DFT results

We ran PBEsol on HSE06 geometries on Si on Hf's site next to interstitial N in monoclinic HfO2 [P21/c] (charge +2, spin 1/2, about C1 symmetry, nucleus: O with 3 Hf at 2.05 to 2.13 Å, 2.51 Å from the atom with the most spin) (remark: the sign means little, as η is near 1) and found that its nuclear quadrupole coupling constant of ¹⁷O is 0.51 MHz.
When N on O's site next to Si on Zr's site in monoclinic ZrO2 [P21/c] (charge +2, spin 1/2, on the O site with 3 Zr at a mean 2.09 Å, about C1 symmetry, nucleus: O with 3 Zr at 2.05 to 2.15 Å, 2.69 Å from the atom with the most spin) is calculated with HSE06 hybrid DFT (remark: the sign means little, as η is near 1), the nuclear quadrupole coupling constant of ¹⁷O is 0.88 MHz and the η is 0.92.
We ran r2SCAN on HSE06 geometries on Ga<sub>Al</sub>-Ga<sub>Al</sub> in corundum (aluminum(III) oxide) (charge +1, spin 1/2, about C1 symmetry, nucleus: O with 2 Al at 1.86 to 1.91 Å and 1 Ga at 2.15 Å, with the most spin) and found that its nuclear quadrupole coupling constant of ¹⁷O is -9.10 MHz and its site spin magnetisation (Voronoi-cell integration) is 0.548 electrons.